DFT results

Crystal, Symmetry, Case, Functional, Result
Co2B (dicobalt boride), "I4/mcm, No. 140", "substitutional Ag on the Co site, 1 in 16", DFT (r2SCAN), cell length a 4.981 Å; lattice constant c 4.292 Å; average distance from the dopant site to its 15 nearest neighbors 2.542 Å; relative change in volume per atom 3.207 %
EuMg2Si2, "Fmmm, No. 69", -, DFT (r2SCAN), D(E) averaged from about 0.4 eV below to about 0.4 eV above E_F 0.785 states/eV per atom; spin polarization around the Fermi energy 73.60 %; maximum atom-resolved spin moment 6.519 Bohr magnetons
FrAt, Pm-3m, -, DFT (r2SCAN), mean atomic volume 55.0 A^3/atom
Ta4FeRh, "P4/mcc, No. 124", "(101) face, 5.9 Å film", DFT (r2SCAN), work function Φ 4.29 eV